First-principles data

Calculations on alpha-H2LiN (I-4, No. 82) with r²SCAN yield a rms displacement along one axis at 0 K (Li) of 0.089 Å, a rms displacement along one axis at 0 K (N) of 0.073 Å and a rms displacement along one axis at 0 K (H) of 0.167 Å.
With r²SCAN, we obtain for orthorhombic N6WZr3 (Cmc2_1, No. 36) a rms displacement along one axis at 0 K (Zr) of 0.033 Å, a rms displacement along one axis at 0 K (W) of 0.026 Å and a rms displacement along one axis at 0 K (N) of 0.053 Å.
Calculations on Sr7H12Br2 (P-6) with r²SCAN yield a rms displacement along one axis at 0 K (Sr) of 0.043 Å, a rms displacement along one axis at 0 K (H) of 0.148 Å and a rms displacement along one axis at 0 K (Br) of 0.047 Å.
With r²SCAN, we obtain for monoclinic CaO10P2Zn2 (C2/c, No. 15) a rms displacement along one axis at 0 K (Ca) of 0.051 Å, a rms displacement along one axis at 0 K (Zn) of 0.046 Å, a rms displacement along one axis at 0 K (P) of 0.043 Å and a rms displacement along one axis at 0 K (O) of 0.073 Å.
Calculations on SiP2O7 (P21/c) with r²SCAN yield a rms displacement along one axis at 0 K (Si) of 0.040 Å, a rms displacement along one axis at 0 K (P) of 0.035 Å and a rms displacement along one axis at 0 K (O) of 0.052 Å.
Calculations on orthorhombic CoMn2Sn (Imm2, No. 44) with r²SCAN yield a rms displacement along one axis at 0 K (Mn) of 0.045 Å, a rms displacement along one axis at 0 K (Co) of 0.046 Å and a rms displacement along one axis at 0 K (Sn) of 0.036 Å.
Calculations on BaAg4Te3 (P4/mmm) with r2SCAN+rVV10 yield a rms displacement along one axis at 0 K (Ag) of 0.057 Å, a rms displacement along one axis at 0 K (Ba) of 0.048 Å and a rms displacement along one axis at 0 K (Te) of 0.047 Å.
Calculations on tetragonal Sn3Sr5 (I4/mcm, No. 140) with r²SCAN yield a rms displacement along one axis at 0 K (Sr) of 0.049 Å and a rms displacement along one axis at 0 K (Sn) of 0.043 Å.